When a surface Ru atom (bonded to 3 H and 9 Ru, and to C of the adsorbate; level with the adsorbate-free surface's top heavy atom) beside reacted C2H2 (turned into C2H3 (with H from the slab, on Ru)) on Ru(0001) surface with a monolayer of hydrogen adsorbed at fcc hollow sites (adsorption density 0.99 nm⁻²) is calculated with RPBE ΔSCF on r2SCAN+rVV10 geometries (remark: other products may be lower), the Ru 3d5/2 core-electron binding energy (CEBE) from EF on a scale anchored to one measured line is 279.91 eV and the XPS chemical shift of Ru 3d5/2 from the substrate component is -0.09 eV.